Simulation summary

Within RPBE//rev-vdW-DF2, SiCl3 adsorbed on Si-terminated C54-TiSi2(111) precovered with 8.8 Si per nm² (1.36 nm² cell) (remark: the same calculation in rev-vdW-DF2 missed its lab check on clean surfaces) is found to have a formation energy relative to HCl(g), SiH4(g) and H2(g) of -2.26 eV and a ΔΔE_ads vs. clean surface (positive = weaker binding) of -0.16 eV.
An O atom (bonded to 3 Al at 1.77 to 1.93 Å; 3.1 Å from the defect's centre; 3.2 Å into the amorphous Al2O3 from the interface) at an O vacancy with added F (charge +1; 0.9 Å into the amorphous Al2O3 from the interface) in a stack of amorphous Al2O3 on the (-201) surface of β-Ga2O3 was studied in HSE06 ΔSCF (remark: atoms' shifts narrowly missed their lab check; one small model of the interface; the glass has partly ordered; includes this model's interface dipole), where its core-level O 1s binding-energy shift (relative to the mean line inside the β-Ga2O3 without the defect) equals 0.56 eV.